At the DFT (PBEsol) level, ZrV3 in Fm-3m, #225 shows a density of states within about 0.4 eV of the Fermi level of 1.806 states/eV per atom.